{"formula": "trigonal Bi1 Mn2 Rh3", "sg": "No. 164", "xc": "TM", "heat of formation [eV per atom]": -0.18}
{"formula": "orthorhombic Au1 Na1 S2", "sg": "No. 63", "xc": "GGA-PBEsol", "heat of formation [eV per atom]": -0.46}
{"formula": "orthorhombic Fe8 Ge1 Si1 Y2", "sg": "No. 71", "xc": "r²SCAN", "heat of formation [eV per atom]": -0.22}
{"formula": "tetragonal Bi1 Pd5 Zn1", "sg": "No. 123", "xc": "MS0", "remark": "doubtful: it includes the strain energy of another functional's geometry", "heat of formation [eV per atom]": -0.30}
{"formula": "TaRh2", "sg": "C2/m", "xc": "PET-OMat-S (machine-learned potential)", "heat of formation [eV per atom]": -0.57}
{"formula": "tetragonal Ge1 La1 Pd2 Sb1", "sg": "No. 129", "xc": "HSE", "remark": "doubtful: it includes the strain energy of another functional's geometry", "heat of formation [eV per atom]": -1.09}
{"formula": "orthorhombic Co1 Pt1 Sn1 U2", "sg": "No. 26", "xc": "LDA", "remark": "doubtful: it includes the strain energy of another functional's geometry", "heat of formation [eV per atom]": -0.26}
{"formula": "trigonal Ga3 P4 Sb1", "sg": "No. 156", "xc": "PET-MAD-S 1.6 (machine-learned potential)", "heat of formation [eV per atom]": -0.22}